1. CoIrGe2Si2 (R-3m): r2SCAN+rVV10 formation energy -0.25 eV per atom
2. tetragonal Al₂SrTe₄ (No. 125), -3% isotropic strain within the (110) plane: r2SCAN energy relative to the unstrained cell 13.37 meV/atom, mean in-plane stress, positive in tension -2.214 GPa
3. triclinic Rb₂SSb₂Se₃ (No. 1): PBEsol hole mass (harmonic mean over directions) 2.246 m_e, shear modulus (Hill average) 6.37 GPa, Young's modulus (Hill average) 16.59 GPa, Poisson's ratio (Hill average) 0.301, longitudinal speed of sound in a polycrystal 2.341 km/s, transverse speed of sound in a polycrystal 1.248 km/s
4. MgIn2Se4 (I-42m): WC formation energy -0.71 eV per atom
5. tetragonal Al₂SSi (No. 122): r2SCAN volume 21.6 Å³ per atom
6. orthorhombic Ba₄SeTe₃ (No. 65), -1.6% isotropic strain within the (001) plane: HSE06 calculated smallest direct gap 2.343 eV
7. rhombohedral Cd₃HgTe₄ (No. 160), 1 GPa: r2SCAN lowest optical phonon at the zone centre (negative if imaginary) 18.64 cm⁻¹
8. monoclinic Fe₂O₇P₂ (No. 12): r2SCAN mean distance from Fe to its 6 nearest neighbours 2.145 Å